First-principles data

Rb2HgO2 (I4/mmm), (110) surface, 5.8 Å film; DFT (LDA); CBM depth below vacuum 2.01 eV
SrSiAs2, (110) film, about 10 Å thick (on the ordered crystal's own axes), with Sb for the outermost As; DFT-HSE06; CBM depth below vacuum 3.29 eV
Cu2SiSeTe2 (010) surface (Cmc2_1, orthorhombic), film thickness 10.5 Å; DFT-PBEsol; CBM depth below vacuum 4.63 eV
BaTiF6 (11-20) surface (R-3m, rhombohedral), film thickness 11.1 Å; DFT-r2SCAN; CBM depth below vacuum 4.57 eV
anti-CdCl2-type Cs2O (11-20) surface, film thickness 8.3 Å; DFT-PBEsol; CBM depth below vacuum 1.29 eV [observed: Cs2O (R-3m): electron affinity 0.6 eV]
ScSbSe2Te, nanosheet; DFT-HSE06 (remark: doubtful); CBM depth below vacuum 3.60 eV
RbAgHgSe2 (010) surface (C2/m, monoclinic), film thickness 8.8 Å; DFT-PBEsol; CBM depth below vacuum 3.07 eV
CdSn4Se5 (100) surface (I4/m, tetragonal), film thickness 9.3 Å; TM; CBM depth below vacuum 3.75 eV
ordered PbSe0.5Te0.5 (010) surface (C2/m, monoclinic), film thickness 11.1 Å; DFT (LDA); CBM depth below vacuum 4.60 eV
Na3CoO2 (100) surface (P4_2/mnm, tetragonal), film thickness 13.9 Å; DFT-HSE06; CBM depth below vacuum 1.51 eV
YNbIr2Sb2 (Pmn21), (100) surface, 8.9 Å film; revTPSS; CBM depth below vacuum 3.92 eV
Hf2PtSe4Te2, nanosheet; DFT-r2SCAN (remark: doubtful); CBM depth below vacuum 4.65 eV
Mo3S5Te, sheet; DFT (LDA) (remark: doubtful); CBM depth below vacuum 3.92 eV
Mo2SSeTe2 (Cm, monoclinic), nanosheet, 3-layer slab; SCAN+rVV10 (remark: doubtful); CBM depth below vacuum 4.29 eV
RbIF, (101) film, about 8 Å thick (on the ordered crystal's own axes), with Cs for the outermost Rb; HLE17; CBM depth below vacuum 3.34 eV
InGeI3 (110) surface (Cmcm, orthorhombic), film thickness 16.5 Å; DFT (LDA) (remark: doubtful: the cells may differ in a second way, such as a distortion that only some of them made, so their differences needn't come from the stated change); CBM depth below vacuum 4.08 eV
CuTa2O6 (P-1), (100) surface, 7.3 Å film; r²SCAN+rVV10 (remark: not the ground state); CBM depth below vacuum 5.23 eV
SrZn2F6 (010) surface (C2/m, monoclinic), film thickness 6.0 Å; HISS; CBM depth below vacuum 1.74 eV
Ge2Sb2SeTe4 (010) surface (Cm, monoclinic), film thickness 5.9 Å; DFT-HSE06; CBM depth below vacuum 3.67 eV
MgCdZn2Te4 (11-20) surface (R3m, rhombohedral), film thickness 4.4 Å; DFT (LDA); CBM depth below vacuum 3.11 eV
IrSiTe (100) surface (P2_1/c, monoclinic), film thickness 5.8 Å; DFT-PBEsol; CBM depth below vacuum 5.14 eV
corundum-type V2O3 (R-3c), (11-20) surface, 9.5 Å film; DFT-HSE06 (remark: doubtful); CBM depth below vacuum 4.18 eV
In2Ga2P3As (010) surface (Cm, monoclinic), film thickness 8.1 Å; DFT-HSE06; CBM depth below vacuum 3.50 eV
Fr2Te3 (Cmc21), (110) surface, 6.9 Å film; DFT-PBEsol; CBM depth below vacuum 2.99 eV
BaSiF6 (11-20) surface (R-3m, rhombohedral), film thickness 14.4 Å; DFT-HSE06; CBM depth below vacuum 1.10 eV
GaSe, nanosheet; DFT (LDA); CBM depth below vacuum 4.04 eV
PbS2, (010) film, about 10 Å thick, with Sn for the outermost Pb; DFT-r2SCAN; CBM depth below vacuum 3.86 eV
rutile TiO2 (110) surface (P4_2/mnm, tetragonal), film thickness 6.5 Å; SCAN; CBM depth below vacuum 5.12 eV [observed: TiO2 (rutile, P42/mnm): electron affinity 4 eV (single crystal, vacuum-reduced n-type, derived using Au work function 4.9 eV, Au Schottky barrier height)]
KAg2PSe4 (100) surface (I-42m, tetragonal), film thickness 3.4 Å; DFT-r2SCAN; CBM depth below vacuum 3.26 eV
AgCd2GaO4 (100) surface (I-42m, tetragonal), film thickness 5.1 Å; r²SCAN+D3(BJ); CBM depth below vacuum 5.23 eV
hexagonal CsVCl3 (11-20) surface (P6_3/mmc, hexagonal), film thickness 10.8 Å; HISS (remark: not the ground state); CBM depth below vacuum 1.83 eV
RbNa2AuO2 (010) surface (Pnnm, orthorhombic), film thickness 10.1 Å; DFT-HSE06; CBM depth below vacuum 0.81 eV